Computed values

aluminum vanadate (#82) / DFT (r2SCAN) / magnetization M 0.0 μB per atom
AlV3N4 (#194) / DFT (r2SCAN) / magnetization M 0.0 μB per atom
rock-salt cerium nitride / DFT (r2SCAN) (remark: the magnetic order is undecided) / magnetization M 0.3 μB per atom
In3C (R-3m) / DFT (r2SCAN) / magnetization M 0.0 μB per atom
alpha-gallium fluoride / DFT (r2SCAN) / magnetization M 0.0 μB per atom
NiSbAs (#61) / DFT (r2SCAN) / magnetization M 0.0 μB per atom
Ba2CuInS4 (C2) / DFT (r2SCAN) / magnetization M 0.0 μB per atom
BaCuFeF6 (#14) / r2SCAN+U (remark: the magnetic order is undecided) / magnetization M 0.0 μB per atom
Sr2MoO5 (#14) / DFT (r2SCAN) / magnetization M 0.0 μB per atom
inverse spinel FeGa2O4 (#74) / r2SCAN+U / magnetization M 0.0 μB per atom
Ba3Ti3O6(BO3)2 (P-62m) / r2SCAN+rVV10 / magnetization M 0.0 μB per atom
ZrMn3Rh4Ga2 (#166) / DFT (r2SCAN) / magnetization M 0.5 μB per atom
strontium carbide (#205) / r2SCAN+rVV10 / magnetization M 0.0 μB per atom
chromium(II) sulfide (#216) / DFT (r2SCAN) (remark: the magnetic order is undecided) / magnetization M 2.0 μB per atom
ZnSc2GeO6 (#11) / r2SCAN+U / magnetization M 0.0 μB per atom
K2Co2O5 (#63) / DFT (r2SCAN) / magnetization M 0.0 μB per atom
strontium telluride (#129) / r2SCAN+rVV10 / magnetization M 0.0 μB per atom
rutile-type vanadium(II) fluoride / r2SCAN+U+rVV10 / magnetization M 0.0 μB per atom
Nb3Ga2 (#127) / DFT (r2SCAN) / magnetization M 0.0 μB per atom
Os2Si (#194) / DFT (r2SCAN) / magnetization M 0.0 μB per atom
CuFeTaO4F2 (#33) / r2SCAN+U / magnetization M 0.0 μB per atom
CaRu2 (Fd-3m) / DFT (r2SCAN) / magnetization M 0.6 μB per atom
La2ZnNiS6 (P-1) / r2SCAN+rVV10 / magnetization M 0.0 μB per atom
Ti8Fe16AlSi7 (#225) / DFT (r2SCAN) / magnetization M 0.0 μB per atom
ZnSnSiO5 (Pnna) / r2SCAN+rVV10 / magnetization M 0.0 μB per atom
α-PbCl2-type manganese(II) fluoride / r2SCAN+U / magnetization M 0.0 μB per atom
Y2TiVO6 (#14) / r2SCAN+U / magnetization M 0.0 μB per atom
Cu2NiWS6 (#1) / r2SCAN+rVV10 / magnetization M 0.0 μB per atom
Ti6Fe24AlSi17 (#71) / DFT (r2SCAN) / magnetization M 0.0 μB per atom
CaAgCu2Co2Ge2O12 (Pnnn) / DFT (r2SCAN) / magnetization M 0.1 μB per atom
Y2BiO5 (#1) / r2SCAN+rVV10 / magnetization M 0.0 μB per atom
CdAlBiSe (#156) / r2SCAN+D4 / magnetization M 0.0 μB per atom